OH-terminated SiO2(101) (α-cristobalite, single silanols, 4.9 OH nm⁻²), etch step (*O)2TiF2 + HF(g) + H2O(g) → (*O)TiF3 + *OH + H2O(g) (HF breaking the Ti-O back bond, with H2O as the proton's relay; once the site has reacted with 1 HF; Ti in place of the reacting Si atom; the site also has a dative bond to *OH), 1.63 nm² surface cell
functional: HSE06-D3(BJ)//r²SCAN+rVV10
remark: r2SCAN+rVV10 missed its lab check on barriers
activation barrier relative to the adsorbed reactants: 0.65 eV
ETS (relative to separated reactants): -0.61 eV
transition-state energy relative to the adsorbed products: 0.20 eV
ΔE_overall (maximum of later-state minus earlier-state energy, incl. desorption): 0.91 eV

gas-phase dissociation TaO(OMe) → TaO + OCH3
functional: B2GP-PLYP-D3(BJ)//ωB97X-D3(BJ)
remark: not checked against measurements
bond dissociation energy D_0: 4.62 eV

decomposition of chemisorbed or physisorbed Ti(NH3)Cl3 to surface-bound Ti(NH2)Cl3 and H on N/Ti-terminated TiN(100)
functional: harmonic transition-state theory on r²SCAN+rVV10//rev-vdW-DF2
remark: the same calculation in rev-vdW-DF2 missed its lab check on barriers
log10 of the forward rate coefficient in s⁻¹ at 200 °C: 8.4
log10 of the forward rate coefficient in s⁻¹ at 300 °C: 9.0
log10 of the forward rate coefficient in s⁻¹ at 400 °C: 9.4
log10(k_rev/s⁻¹) at 300 °C, per site at unit coverages: 1.0

non-crystalline In–Ga–Zn oxide with [In]:[Ga]:[Zn] = 5:1:6, In atom (bonded to 4 O and 1 H; to 5 O without the defect; 2.17 Å from the defect) at interstitial H (charge -1; as H on metal; nearest metals In at 2.1 Å, In at 2.2 Å, In at 2.2 Å, In at 2.9 Å and Zn at 2.9 Å)
functional: r2SCAN
remark: such values missed their lab check, which had only other elements; a learned potential made the glass; usually not the lowest form at this charge
¹¹⁵In C_Q: -241 MHz
quadrupolar asymmetry parameter ηQ: 0.49